HSE06@PBE run on MoS3Se3W2 in Cm, no. 8 finished: calculated VBM–CBM gap = 1.29 eV